Computed values

HISS + transition-state theory with r2SCAN prefactors predicts that V_O in a-Ga-Zn-O (Ga:Zn = 1:2) (model 5 (156 atoms/cell)) (remark: a learned potential made the glass; not checked against measurements) has a base-10 logarithm of the defect diffusivity in cm²/s at 100 °C, Fermi energy at the conduction band edge, with trapping at charge 0 of -35.0, a base-10 logarithm of the defect diffusivity in cm²/s at 200 °C, Fermi energy at the conduction band edge, with trapping at charge 0 of -27.5, a base-10 logarithm of the defect diffusivity in cm²/s at 300 °C, Fermi energy at the conduction band edge, with trapping at charge 0 of -22.5 and a base-10 logarithm of the defect diffusivity in cm²/s at 400 °C, Fermi energy at the conduction band edge, with trapping at charge 0 of -19.1. HSE06 + transition-state theory with r2SCAN prefactors predicts that interstitial H in amorphous In-Ga-Zn-O with an In:Ga:Zn atomic ratio of 3:2:1 (model 7 (174 atoms/cell)) (remark: a learned potential made the glass; the activation energy is too high, to judge by measurements) has a log10 of the defect diffusivity in cm²/s, charge +1, 100 °C of -19.2, a log10 of the defect diffusivity in cm²/s, charge +1, 200 °C of -15.3, a log10 of the defect diffusivity in cm²/s, charge +1, 300 °C of -12.8 and a log10 of the defect diffusivity in cm²/s, charge +1, 400 °C of -11.0. DD-PBE0 + transition-state theory with r2SCAN prefactors predicts that V_O in a-In-Ga-O (In:Ga = 3:1) (model 2 (180 atoms/cell)) (remark: a learned potential made the glass; not checked against measurements) has a log10 of the defect diffusivity in cm²/s, charge +2, 100 °C of -24.1, a log10 of the defect diffusivity in cm²/s, charge +2, 200 °C of -19.1, a log10 of the defect diffusivity in cm²/s, charge +2, 300 °C of -15.9 and a log10 of the defect diffusivity in cm²/s, charge +2, 400 °C of -13.6. HISS + transition-state theory with r2SCAN prefactors gives an O vacancy in amorphous In-Zn oxide (In:Zn = 1:2) (mean over samples) (remark: a learned potential made the glass; not checked against measurements) a base-10 logarithm of the defect diffusivity in cm²/s at 100 °C, Fermi energy at the conduction band edge, with trapping at charge 0 of -19.5, a base-10 logarithm of the defect diffusivity in cm²/s at 200 °C, Fermi energy at the conduction band edge, with trapping at charge 0 of -15.6, a base-10 logarithm of the defect diffusivity in cm²/s at 300 °C, Fermi energy at the conduction band edge, with trapping at charge 0 of -13.0 and a base-10 logarithm of the defect diffusivity in cm²/s at 400 °C, Fermi energy at the conduction band edge, with trapping at charge 0 of -11.2.